Calculated properties

orthorhombic barium hydride (010) surface, 4.1 Å slab; PBE; ionization potential: 4.14 eV
orthorhombic magnesium silicon nitride (010) surface, 9.7 Å slab; r2SCAN; ionization potential: 5.67 eV
CuN3Si2 (110) surface [Cmc21], 9.5 Å slab; r2SCAN; ionization potential: 4.59 eV
wurtzite InN [P63mc], (11-20) surface, 5.3 Å film; PBEsol; ionization potential: 5.27 eV